First-principles data

According to r2SCAN+rVV10, K2NpPuS4 (P2/m) has an electron effective mass m* of 8.60 m₀.
At the r2SCAN level, Nb3NiAl3Si2 (P-62m) shows a computed energy band gap of 0.00 eV.